Simulation summary

Crystal, Symmetry, Method, Bulk modulus [GPa]
Ag4 Ca1 Mg1, "F-43m, cubic", DFT-r2SCAN, 70
As1 Ge1 Te1, "Pnna, orthorhombic", DFT-r2SCAN, 16
N3 O10 Rb1 Ti1, "P21/c, monoclinic", r2SCAN+rVV10, 18
Cs2 In1 Sb2, "Pnma, orthorhombic", r2SCAN+rVV10, 15